wurtzite AlN (P63mc), P on Al's site, charge -1, spin 1/2, about Cs symmetry, nucleus: Al with 4 N at 1.82 to 1.91 Å, 3.5 Å from the atom with the most spin, mean of 2 alike by DD-PBE0 on HSE06 geometries (remark: this charge is never the stable one; the isotropic part lacks core polarization) -> isotropic component of the aluminum-27 hyperfine interaction -6.99 MHz, ²⁷Al anisotropic hyperfine constant b (A∥ = a + 2b) -0.42 MHz
alpha-Al2O3 (R-3c), F on O's site next to a vacancy of Al, charge -1, spin 1/2, about C1 symmetry, nucleus: Al with 6 O at 1.82 to 2.01 Å, 1.87 Å from the atom with the most spin by HSE06 hybrid DFT (remark: the isotropic part lacks core polarization) -> isotropic component of the aluminum-27 hyperfine interaction -19.8 MHz, ²⁷Al anisotropic hyperfine constant b (A∥ = a + 2b) 1.29 MHz